1. Sc4CNSeS [#10]: PET-OMAD-S (machine-learned potential) formation energy referenced to the P2/m phases of Sc4CNSe2 and Sc4CNS2 9.691 meV per atom